Computed values

* Sr3Ag2Cd2P4 (P-3m1): HSE06 hybrid DFT volume per atom 24 Å^3/atom
* ZrVAg (P4/nmm, no. 129), under an applied pressure of 5 GPa: r2SCAN-L volume per atom 17 Å^3/atom
* ZrPd2Zn (I4/mmm, no. 139): AM05 volume per atom 16 Å^3/atom
* Hg2STe (P-4m2), +1% biaxial strain in the (001) plane: r2SCAN meta-GGA volume per atom 31 Å^3/atom
* Nb3Zn (Pm-3n, no. 223): HSEsol volume per atom 17 Å^3/atom
* Ba3SrC8 (C2, no. 5): GGA-PBEsol volume per atom 22 Å^3/atom
* Cu2CdGeTe4 (I-42m, no. 121), under an applied pressure of 1 GPa: GGA-PBEsol volume per atom 27 Å^3/atom
* CsSbI6 (R-3m, no. 166): PET-OMat-S (machine-learned potential) volume per atom 47 Å^3/atom